Computed values

NiAl (Pm-3m), Cl_Ni–O_Ni pair (with O off-center), CsCl prototype, 108-site cell, d_pair = 5.19 Å, d_sites = 4.05 Å, no host atom neighboring both defects, O adjacent to 4 Al + 1 Ni / r2SCAN meta-GGA / minimum O-Al distance: 1.96 Å / off-center displacement of O: 1.16 Å